r²SCAN+rVV10 gives hexafluoroacetylacetone (enol) adsorbed on amorphous Al2O3 with 7.2 OH per 100 Å² of surface (1.11 nm² cell) (remark: one patch of a glass that a learned potential made; the slab has a lower form) a shortest distance from the molecule's O to the surface's Al of 1.91 Å, a shortest distance from the molecule's H to the surface's O of 1.44 Å, a shortest distance from the molecule's F to the surface's H of 2.06 Å, an elongation of the molecule's most stretched O-H bond on adsorption of 4 % and a net Bader charge of the adsorbed molecule of -0.14 e.